First-principles data

## hexagonal La₂O₃ (P3̄m1, trigonal), complex formed by Hf replacing La and a La monovacancy (Hf_La–V_La), charge -3, spin 1/2, about C1 symmetry, nucleus: La with 7 O at 2.38 to 2.82 Å, with the most spin
r2SCAN on HSE06 geometries results
remark: not fully relaxed; probably depends on the cell's size; the isotropic part lacks core polarization
isotropic ¹³⁹La hyperfine coupling a: 15.5 MHz
axial ¹³⁹La hyperfine coupling b (A∥ = a + 2b): 6.93 MHz

## amorphous In-Ga-Zn-O (In:Ga:Zn = 2:1:3), O atom (bonded to 4 Zn; 2.67 Å from the defect) at interstitial H (charge -1; as H on metal; nearest metals Zn at 1.7 Å, Zn at 1.8 Å, Zn at 1.9 Å, Ga at 3.5 Å and In at 3.5 Å)
r2SCAN meta-GGA results
remark: such values missed their lab check; a learned potential made the glass; usually not the lowest form at this charge; includes a lasting rearrangement of the glass; the sign means little, as η is near 1
quadrupole coupling C_Q of ¹⁷O: 2.07 MHz
field-gradient asymmetry η: 0.91

## fcc Pt, diffusion of the Pd_Pt-V_Pt complex, path: the lowest for long-range travel
DFT (PBEsol) results
migration barrier: 1.36 eV

## OH/H-terminated AlN(101̄0) (one OH on each surface Al, one H on each surface N), band of the Al-O stretch of OH bonded to Al (mixed with the bend of OH bonded to Al; 3 modes per cell) at the reacting site before the step O-H* + Hf(NMe2)4 → O-Hf(NMe2)3* + HNMe2, lateral cell size 0.9 nm²
r2SCAN+rVV10 results
harmonic wavenumber (intensity-weighted mean): 786 cm-1
harmonic wavenumber with D in place of H: 793 cm-1

## amorphous gallium-zinc oxide (1:1 Ga:Zn), Ga atom (bonded to 4 O; 3.09 Å from the defect) at an O vacancy (charge +2; the missing O was bonded to 2 Ga and 1 Zn; nearest metals Zn at 2.1 Å, Ga at 2.1 Å, Ga at 2.5 Å, Ga at 3.1 Å and Ga at 3.7 Å)
HSE06 on r2SCAN geometries results
remark: such values missed their lab check; a learned potential made the glass; includes a lasting rearrangement of the glass; the sign means little, as η is near 1
quadrupole coupling C_Q of ⁷¹Ga: 16.9 MHz

## InGaZnO₄ (P2/m, monoclinic), vanadium replacing Ga, Ga and Zn ordered in rows, charge 0, spin 1, about Cs symmetry, nucleus: V with 5 O at 1.89 to 2.14 Å, part of the defect and with the most spin
r2SCAN on HSE06 geometries results
remark: transition-metal guests' couplings missed their lab check; the orbital term is left out, and may be large
isotropic ⁵¹V hyperfine coupling a: -90.6 MHz
axial ⁵¹V hyperfine coupling b (A∥ = a + 2b): 32.8 MHz

## Pd in fcc Ir at the Σ = 11 symmetric tilt boundary, GB plane (113), rotation axis [11̄0], most compressed Ir substitutional site, solute coverage 1/0.86 nm⁻²
r2SCAN meta-GGA results
remark: this method missed its lab check
segregation energy from a substitutional site in bulk Ir (negative if bound): -0.02 eV

## CdTe:As (F-43m, N_As = 2.3×10²⁰ cm⁻³, 1.56% of Te sites), periodic impurity array (q = 0), undoped r2SCAN+rVV10 latt. params., w/o SOC
r2SCAN meta-GGA results
remark: not checked against measurements
Fermi level below the valence band edge (undoped host with as many holes in jellium): 0.081 eV

## beta-Si3N4 (P63/m), P on Si's site next to Ti on Si's site, charge -2, spin 1/2, about C1 symmetry, nucleus: Si with 4 N at 1.68 to 1.75 Å, 3.1 Å from the atom with the most spin, the lower in isotropic coupling's size of 2 such
DD-PBE0 on HSE06 geometries results
remark: the isotropic part lacks core polarization
isotropic ²⁹Si hyperfine coupling a: -19.3 MHz
axial ²⁹Si hyperfine coupling b (A∥ = a + 2b): -0.48 MHz

## Mo-doped rutile GeO₂ (P42/mnm) with 2.08% of the Ge sites substituted (7.5×10²⁰ cm⁻³), periodically doped with neutral impurities, r2SCAN cell parameters from before doping, excluding SOC
LAK on r2SCAN geometries results
remark: not checked against measurements
calculated mean energy of the second-lowest majority-spin impurity band in the gap (above the valence band edge): 1.92 eV
calculated bottom of the second-lowest majority-spin impurity band in the gap (above the valence band edge): 1.92 eV
calculated top of the second-lowest majority-spin impurity band in the gap (above the valence band edge): 1.93 eV
filling of the second-lowest majority-spin impurity band in the gap: 100 %
share on Mo of the second-lowest majority-spin impurity band in the gap: 70 %
share on Mo's neighbors of the second-lowest majority-spin impurity band in the gap: 21 %

## the gas-phase oxidative addition RuCl2(CO)2 + CH3CH2I → Ru(C2H5)Cl2I(CO)2
transition-state theory with Eckart tunneling on CCSD(T)//ωB97X-D3(BJ) results
remark: the same calculation in ωB97M-V missed its lab check on rates; may be far slower at low pressure; backside and radical paths weren't searched; its basis overbinds saddles with such heavy atoms, so the barrier is probably too low
log10 of the rate constant in cm³ molecule⁻¹ s⁻¹ (100 °C, high-pressure limit): -18.2
log10 of the rate constant in cm³ molecule⁻¹ s⁻¹ (200 °C, high-pressure limit): -17.7
log10 of the rate constant in cm³ molecule⁻¹ s⁻¹ (300 °C, high-pressure limit): -17.3
log10 of the rate constant in cm³ molecule⁻¹ s⁻¹ (400 °C, high-pressure limit): -17.0

## hydroxylated α-Al₂O₃(0001) with 5.1 terminal and 5.1 bridging OH per nm², reaction O-H* + InMe3 → O-InMe2* + CH4 (first ligand exchange), periodic cell with a 1.37 nm² cross section
rev-vdW-DF2//r2SCAN+rVV10 results
remark: not checked against measurements
adsorption energy before reaction (negative if bound): -0.71 eV
reaction energy (from the separated reactants to the separated products): -2.32 eV
reaction energy (from the separated reactants to the adsorbed products, before desorption): -1.90 eV

## β-Ga₂O₃, Cd replacing Ga (Cd_Ga), charge state -1, on the octahedral gallium site
DFT (PBEsol) results
distance from Cd to O (the 5th to 6th nearest O): 2.31 Å
stretching force constant between Cd and O (the 5th to 6th nearest O): 3.1 eV/Å²

## amorphous In-Ga-Zn-O (In:Ga:Zn = 1:4:1), O atom (bonded to 2 In, 1 Ga and 1 Zn; 2.86 Å from the defect) at an O vacancy (charge 0; the missing O was bonded to 2 Ga and 1 Zn; nearest metals Ga at 1.5 Å, Ga at 1.6 Å, Zn at 2.2 Å, Zn at 3.6 Å and Zn at 3.6 Å)
HSE06 on r2SCAN geometries results
remark: such values missed their lab check; a learned potential made the glass
quadrupole coupling C_Q of ¹⁷O: 2.39 MHz

## gaseous Rh(hfac)(cod), name: (1,5-cyclooctadiene)(hexafluoroacetylacetonato)rhodium
binary-encounter-Bethe (BEB) theory on G0W0 levels//ωB97X-D3(BJ) results
remark: not checked against measurements
peak total electron-impact ionization cross section: 45.9 Å²
electron energy at the peak of the ionization cross section: 86 eV

## Ga–N bond cleavage in Ga(OH)F(H₂O)-NHGa(OH)₂(H₂O) (a cluster model of GaN) by OH⁻ in aqueous solution, reactants plus 3 explicit H2O, etchant conc. 1 M, hydrolysis route
r2SCAN-D4/SMD//B3LYP-D4 results
remark: this method missed its lab check; the change with temperature is unreliable; the metal has fewer neighbors than in many solids, so may react far more easily than its film; the metal may hold too few waters; ωB97M-V's barriers on metals are below measured ones; forms with a further bridge, which can be much lower, were left out
log10 of the Eyring rate per bond in s⁻¹ (80 °C, 1 mol/L of etchant): 5.1

## missing W atom near the interface between an amorphous HfO₂ overlayer and monolayer WSe₂, depth 3.2 Å in the WSe₂ monolayer from interface 2, 6 Se neighbours
r2SCAN+rVV10 results
remark: one site in one model; the carrier is trapped on other atoms nearby; the same calculation in HSE06 missed its lab check
effective correlation energy U (charge 0): 0.40 eV

## Al₃Zr (I4/mmm, tetragonal), free-standing 0.47 nm diameter [100] nanowire, D0_23, 4-atom axial repeat (Al₃Zr)
PBEsol + non-self-consistent spin-orbit coupling on rescaled r2SCAN geometries results
remark: functionals differ widely on its moments
density of states at the Fermi level: 1.13 states/(eV atom)

## cubic Sc₂O₃, N replacing O (N_O), total spin moment of 1 μB in the +4 charge state and 2 μB in the +3 charge state, with a metastable structure in the +4 charge state
HISS results
remark: may be a broken-symmetry spin state; one charge is never the lowest (negative U); an unsure charge correction; the carrier changes its orbital on the way; such barriers missed their lab check, and real ones can be far lower
classical capture barrier from the configuration-coordinate curves (hole capture at charge +3): 0.18 eV
Marcus capture barrier (hole capture at charge +3): 0.16 eV

## zinc-blende ZnSe (F-43m), Sb on Se's site, charge -1, no free-carrier scattering, 1e20 defects/cm³
HSE06 (partly with r2SCAN force constants) + T-matrix and Boltzmann transport results
remark: the same calculation in r2SCAN missed its lab check on dopants that give free carriers; the change in the bonds probably reaches beyond the atoms calculated
lattice thermal conductivity at 300 K (with only the defect's mass change): 16.6 W/(m K)

## gaseous Cr(CO)5(PF3), name: pentacarbonyl(trifluorophosphine)chromium
ωB97M-V//ωB97X-D3(BJ) results
P 3p share of the extra electron's orbital in the relaxed anion: 51 %
F 2p share of the extra electron's orbital in the relaxed anion: 20 %
Cr 3d share of the extra electron's orbital in the relaxed anion: 10 %
P 3s share of the extra electron's orbital in the relaxed anion: 7 %
share of the extra electron's orbital in the relaxed anion that lies outside the free atoms' occupied shells: 4 %
root-mean-square radius of the extra electron's orbital in the relaxed anion: 1.9 Å

## 6-atom Pd nucleus on an Ag(111) substrate, most stable structure that is 3D or stands on the surface
r2SCAN+rVV10 results
shortest Pd-Pd distance within the cluster: 2.61 Å
shortest distance to a surface Ag atom: 2.62 Å
net Bader charge on the cluster: -0.61 e
net Hirshfeld spin moment on the cluster: 0.0 μB
adhesion energy against the free cluster frozen in this shape (positive if bound): 9.90 eV

## amorphous In-Ga-Zn-O (In:Ga:Zn = 1:3:6), hydroxyl's O at interstitial H (charge +1)
HSE06 on r2SCAN geometries results
remark: such values missed their lab check; a learned potential made the glass; some sites aren't minima in HSE06; some sites include a lasting rearrangement of the glass
size of the quadrupole coupling C_Q of ¹⁷O (mean over 31 sites): 5.43 MHz
size of the quadrupole coupling C_Q of ¹⁷O (lowest of 31 sites): 2.67 MHz
size of the quadrupole coupling C_Q of ¹⁷O (highest of 31 sites): 7.55 MHz
scatter (1σ) of the size of the quadrupole coupling C_Q of ¹⁷O (over 31 sites): 1.27 MHz
size of the quadrupole coupling C_Q of ¹⁷O (mean over the 7 sites where it's bonded to 1 Ga and 1 Zn): 6.16 MHz
size of the quadrupole coupling C_Q of ¹⁷O (mean over the 3 sites where it's bonded to 1 Ga and 2 Zn): 5.43 MHz

## a single Ru adatom on Au(111) under 3% of biaxial compression
r2SCAN+rVV10 results
remark: this method missed its lab check on metal adatoms
adsorption energy from the free atom (negative if bound): -3.190 eV

## gas-phase abstraction Ti(N(CH3)2)2Cl2 + SiCl3 → Ti(N(CH3)2)2Cl + SiCl4
r2SCAN-D4//ωB97X-D3(BJ) results
remark: the same calculation in ωB97M-V missed its lab check on activation energies; the saddle lies below the separated products
activation enthalpy at 298 K (from separated reactants, doublet path): 6.7 kJ/mol

## amorphous indium-zinc oxide (1:2 In:Zn), In atom (neighbours O at 2.06, 2.10, 2.12, 2.18 and 2.23 Å; nearest metal Zn at 3.11 Å; 2.41 Å from the defect) at an O vacancy holding one H (charge 0; as H on metal; the missing O was bonded to 1 In and 3 Zn; nearest metals Zn at 2.0 Å, Zn at 2.3 Å, Zn at 2.3 Å, In at 2.4 Å and Zn at 2.7 Å)
LAK on r2SCAN geometries results
remark: a learned potential made the glass; it may ionize in a larger cell; this form is never the stable one in HSE06
net s spin on the atom (in its PAW sphere): 0.000 electrons
net p spin on the atom (in its PAW sphere): -0.001 electrons
net d spin on the atom (in its PAW sphere): 0.002 electrons

## gaseous MoCl3(OMe), name: trichloro(methoxo)molybdenum
binary-encounter-Bethe (BEB) theory on G0W0 levels//ωB97X-D3(BJ) results
remark: not checked against measurements
total electron-impact ionization cross section at 70 eV: 19.9 Å²
total electron-impact ionization cross section at 100 eV: 19.3 Å²
total electron-impact ionization cross section at 200 eV: 15.3 Å²
total electron-impact ionization cross section at 500 eV: 8.94 Å²
total electron-impact ionization cross section at 1000 eV: 5.41 Å²

## silanol-terminated SiO₂ (α-cristobalite, (101) face) with 4.9 single ≡Si–OH sites per nm², N atom (in a molecule with no bond to the surface; bonded to 2 H and C; accepting an H bond from O) of intact adsorbed ethylenediamine, coverage 0.61 × 10¹⁴ cm⁻²
r2SCAN+rVV10 results
bond length N-H: 1.01 Å
bond length N-C: 1.48 Å
hydrogen-bond length from H to its acceptor (accepted from O): 1.66 Å
height above the adsorbate-free surface's top heavy atom: 1.8 Å

## ZrSi₂ (Cmcm, orthorhombic), Mn diffusion by exchange with a vacancy, on Zr's site, paired with a Zr vacancy, axes c < a < b
RPBE on r2SCAN geometries results
remark: the same calculation in r2SCAN missed its lab check
activation energy of diffusion at a fixed vacancy concentration: 3.59 eV

## AlN (P63mc) with Ge on 2.78% of the Al sites (1.3×10²¹ cm⁻³), periodic array of neutral dopants, at the undoped r2SCAN lattice, no spin-orbit coupling
TASK on r2SCAN geometries results
remark: not checked against measurements
calculated band gap of the undoped host: 5.876 eV
calculated gap between the doped cell's filled and empty bands (at the sampled k-points): 0.746 eV

## Re_6/MgO(100) (clean surface), without surface reaction
rev-vdW-DF2 results
remark: the same calculation in r2SCAN+rVV10 missed its lab check
energy of the heaped or upright form less the flat-lying form: -3.35 eV

## amorphous In-Ga oxide (In:Ga = 3:1), O atom (bonded to 3 In; to 4 In without the defect; 1.98 Å from the defect) at an O vacancy (charge +2; the missing O was bonded to 3 In and 1 Ga; nearest metals In at 2.0 Å, In at 2.0 Å, Ga at 2.2 Å, In at 2.6 Å and Ga at 3.7 Å)
r2SCAN meta-GGA results
remark: not checked against measurements; a learned potential made the glass; without the cell's charged background, about 0.2 eV higher per unit of positive charge; with the core hole its sign may differ
initial-state O 1s binding-energy shift (relative to its element's mean in the defect-free film): 0.13 eV
initial-state O 1s binding-energy shift (relative to the same atom without the defect): -0.14 eV